When In substituting for Sn (site 7 of 8) in Sn8Ge3Si5 [Pm] (1 in 16) is calculated with PET-MAD-S 1.6 (machine-learned potential), the energy of substitution is 0.0 eV.
When a Na atom occupying a Hf lattice site in cubic ordered Hf0.5Zr0.5Ta2 [F-43m, no. 216] (1 in 4) is calculated with MACE-MPA-0 (machine-learned potential), the energy of substitution is 3.0 eV.
When Cd substituting for Zr (12-fold site) in Zr5Te4 [I4/m] (1 in 15) is calculated with optPBE-vdW (remark: doubtful: it includes the strain energy of another functional's geometry), the energy of substitution is 1.0 eV.
We ran LDA on C substituting for N (next to 3 Cr and 3 Nb) in Cr2NbMoN4 [P3m1] (1 in 16) (remark: doubtful: it includes the strain energy of another functional's geometry) and found that its energy of substitution is 1.8 eV.
When a Bi atom occupying an Au lattice site in δ-AuSn [P6_3/mmc, no. 194] (1 in 16) is calculated with r²SCAN, the energy of substitution is 1.5 eV.
We ran PET-OMat-S+D3(BJ) (machine-learned potential) on a Hf atom occupying a Zr lattice site in hexagonal zirconium disulfide (ZrS2) [P6_3mc, no. 186] (1 in 8) and found that its energy of substitution is -0.1 eV.
We ran PET-OMat-S (machine-learned potential) on Ta substituting for Zr (site 3 of 4) in HfZr4C2N3 [I4mm] (1 in 20) and found that its energy of substitution is 0.6 eV.
When Zn substituting for Au (site 2 of 4) in Au4AgCu2Sn5 [P3m1] (1 in 12) is calculated with r²SCAN, the energy of substitution is 0.5 eV.
We ran r²SCAN on Al substituting for In in In2SbBi [P-4m2] (1 in 16) and found that its energy of substitution is 0.1 eV.
We ran r²SCAN+rVV10+SOC on a Sc atom occupying a Ta lattice site (14-fold site) in orthorhombic Ta5Al3 [Fmmm, no. 69] (1 in 20) (remark: doubtful: it includes the strain energy of another functional's geometry) and found that its energy of substitution is 0.6 eV.
When an O atom occupying a S lattice site in orthorhombic BaAu2SnS4 [I222, no. 23] (1 in 16) is calculated with GGA-PBEsol, the energy of substitution is -0.7 eV.
When W substituting for Mo in TiMoC [I41md] (1 in 10) is calculated with MACE-MPA-0 (machine-learned potential), the energy of substitution is 0.1 eV.
When a Ta atom occupying a Zr lattice site in hexagonal ZrCu2Sn [P6_3/mmc, no. 194] (1 in 8) is calculated with HSE06, the energy of substitution is 2.5 eV.
When a Pd atom occupying a Ni lattice site (next to 1 Pt and 7 Si) in trigonal PtNi3Si5 [P3m1, no. 156] (1 in 12) is calculated with mBEEF (remark: doubtful: it includes the strain energy of another functional's geometry), the energy of substitution is 0.2 eV.
We ran GGA-PBEsol on a Sn atom occupying a Pb lattice site in rhombohedral MgPbF6 [R-3, no. 148] (1 in 4) and found that its energy of substitution is -3.1 eV.
We ran r²SCAN+D3(BJ)-ATM on a Bi atom occupying a S lattice site (site 2 of 10) in triclinic AgZn3InS5 [P1, no. 1] (1 in 20) (remark: doubtful: it includes the strain energy of another functional's geometry) and found that its energy of substitution is 3.5 eV.
When a Bi atom occupying a Ca lattice site in orthorhombic potassium calcium chloride (KCaCl3) [Cmcm, no. 63] (1 in 6) is calculated with r²SCAN+D3(BJ) (remark: doubtful: it includes the strain energy of another functional's geometry), the energy of substitution is 6.5 eV.
We ran r²SCAN on Al substituting for Zn (site 3 of 3) in CaZn11 [I41/amd] (1 in 22) and found that its energy of substitution is 0.2 eV.
We ran PET-OMat-S (machine-learned potential) on a Pb atom occupying a Ga lattice site in tetragonal In2GaAlN4 [P-42m, no. 111] (1 in 4) and found that its energy of substitution is 2.9 eV.
We ran N12 on Ta substituting for Y (next to 3 As, 2 Bi and 1 Se) in Y4BiAs2Se [P2/m] (1 in 16) (remark: doubtful: it includes the strain energy of another functional's geometry) and found that its energy of substitution is 3.0 eV.
When As substituting for Sn in Cu10Sn3 [P63/m] (1 in 6) is calculated with HSE06 (remark: doubtful: it includes the strain energy of another functional's geometry), the energy of substitution is 0.4 eV.
When a Br atom occupying a Se lattice site in rhombohedral ordered YTe0.5Se0.5 [R3m, no. 160] (1 in 7) is calculated with r²SCAN, the energy of substitution is 2.1 eV.
When an Al atom occupying a Sn lattice site in monoclinic La3Ag4Sn2Ge2 [C2/m, no. 12] (1 in 6) is calculated with r²SCAN, the energy of substitution is 0.6 eV.
When a Ni atom occupying a Si lattice site in β-zirconium monosilicide (1 in 12) is calculated with r²SCAN, the energy of substitution is 0.7 eV.